Mg$_7$Bi (space group Fm-3m) / r²SCAN / ⟨q$_{Bader}$⟩(Bi): -2.60 e
Sr₆ZnTc₂O₁₂ (space group C2/m, monoclinic) / r2SCAN shifted to the HSE06 gap / real part of the refractive index at 589 nm with the electric field 45° off the a axis: 1.27 / index of refraction at 589 nm for light polarized perpendicular to the ab-plane: 2.21 / refractive index at 589 nm for light polarized at 45° to b: 2.36
CdBi2 (space group C2/m) / r2SCAN+rVV10 / imaginary part of the dielectric constant due to interband transitions at 3 eV: 10 / imaginary part of the dielectric constant due to interband transitions at 5 eV: 3.0
Ca$_2$AuGe$_2$ (space group C2/m) / r²SCAN / theoretical electronic band gap: 0.00 eV
Cu3(AsF6)F6 (space group Im-3m) / r²SCAN / electronic density of states at the Fermi level N(E$_F$): 0.40 per eV per atom
MgSnF$_4$ (space group Cmc2$_1$) / r²SCAN / theoretical spin-orbit-corrected direct band-gap energy: 5.02 eV
ZrTiZnAl (space group P4mm) / r²SCAN / magnetic polarization J: 0.17 T / spin polarization at the Fermi level: 14 %
Ni$_2$CoTe$_3$ (space group P2$_1$/m) / r2SCAN+rVV10 / magnetic polarization J: 0.15 T / spin polarization at the Fermi level: 33 %
zinc-blende LaN / r²SCAN / enthalpy of formation: -1.44 eV atom⁻¹ [expt.: LaN (NaCl type, Fm-3m): formation enthalpy = -72 kcal/mol, or -1.56 eV/atom]
MgZn$_2$Cr$_3$O$_8$ (space group R-3m) / r2SCAN+U / worst-axis resistivity scaling figure of merit ρ$_0$ × λ: 131 ×10⁻¹⁶ Ω m² / spin polarization of the current: 100 %
Ca$_3$CuZn$_3$ (space group C2/m) / r²SCAN / CIELAB lightness: 86 / CIELAB red-green coordinate a*: 3 / b* coordinate in CIELAB colour space: 2 / C*: 4
Mg$_7$Ag$_5$In (space group Imm2) / r²SCAN / volume: 20.0 Å³ per atom
RbTl(BH4)2 (space group R-3m) / r²SCAN / volume: 13.4 Å³ per atom
Sc$_3$Ni$_5$Ga$_6$ (space group Pmmn) / r²SCAN / average QTAIM atomic volume of Sc: 11.0 Å³ / average QTAIM atomic volume of Ni: 15.5 Å³ / average QTAIM atomic volume of Ga: 15.5 Å³
C$_{20}$H$_{22}$N$_4$O$_6$ (space group P-1) / r2SCAN+rVV10 / G-modulus: 4.2 GPa / elastic modulus (E): 11.4 GPa / ν: 0.36 / density: 1.48 g/cm^3 / bulk modulus B: 12.7 GPa / universal elastic anisotropy (A$_U$): 9.8
NiSb$_2$F$_8$ (space group C2/c) / r2SCAN+U / Sb–F nearest-neighbor distance: 1.89 Å / Ni–F nearest-neighbor distance: 1.98 Å
Cu6AlSi (space group P4/mmm) / r²SCAN / real relative permittivity (n² − k²) at 633 nm: -12 / dielectric loss factor ε″ at 633 nm wavelength: 11
Ca6RuO8 (space group Fm-3m) / r²SCAN / elastic constant C$_{11}$: 224 GPa / elastic constant C$_{12}$: 58.3 GPa / elastic constant C$_{44}$: 63.9 GPa
BaPdSn6 (space group P4/mmm) / r²SCAN / unsigned quadrupole coupling constant (QCC) of Pd: 10.4 MHz / highest pure quadrupole resonance frequency of palladium: 3.11 MHz
MgAu6In (space group Amm2) / r²SCAN / enthalpy of formation: -0.26 eV atom⁻¹
Y$_2$NiGa (space group P4/mmm) / r²SCAN / CIELAB lightness: 75 / CIELAB red-green coordinate a*: 1 / b* coordinate in CIELAB colour space: 4 / C*: 4
Sc$_4$Ir$_2$Si (space group R-3m) / r²SCAN / unscreened free-electron (Drude) plasma energy: 2.58 eV / smallest principal Drude plasma energy ħω_p: 2.47 eV / lowest plasmon energy: 12.98 eV / solar absorptance α$_s$ (opaque): 50 % / visible light transmittance of a 10 nm film: 28 % / hyperbolic bandwidth: 0.00 eV
Gd$_3$AcV$_4$O$_{16}$ (space group C222) / r²SCAN / per-atom electron population of the occupied Ac(5f) states: 0.4 / band center ε_5f − E$_{VBM}$ of occupied Ac states: -1.72 eV / per-atom electron population of the occupied V(3d) states: 2.9 / band center ε_3d − E$_{VBM}$ of occupied V states: -2.88 eV / per-atom electron population of the occupied O(2p) states: 4.8 / band center ε_2p − E$_{VBM}$ of occupied O states: -1.83 eV
C$_{15}$H$_{10}$Cl$_2$O$_2$ (space group P-1) / r2SCAN+rVV10 / hole mass 12° off [101]: 1.6 m_e / hole mass 10° off [110]: 5.1 m_e / hole mass 22° off [1−10]: 45 m_e